Simulation summary

Calculations on In4AlP5 (space group R3m, #160) with GGA-PBEsol (remark: without LO-TO splitting) yield an ω_max(Γ) of 431 cm-1.
Calculations on Y3PBi2 (space group P-3m1) with MACE-MPA-0 (machine-learned potential) (remark: without LO-TO splitting) yield an ω_max(Γ) of 233 cm-1.